DFT results

DFT (PBEsol) gives ZrO2 in the antipolar orthorhombic phase, space group Pbca (No. 61) (epitaxially strained to the (001) plane of the polar phase at -3% biaxial strain, in its own lowest-energy orientation) (remark: not checked against measurements) a calculated E_g of 3.77 eV.
r2SCAN meta-GGA predicts that ZrO2 with the monoclinic P21/c structure, Al acceptors on 12.5% of the cation sublattice, O-site vacancies (3.12%) providing charge compensation (fully relaxed, single Zr28Al4O62 SQS) (remark: not checked against measurements) has a calculated E_g (counting any defect levels) of 4.17 eV.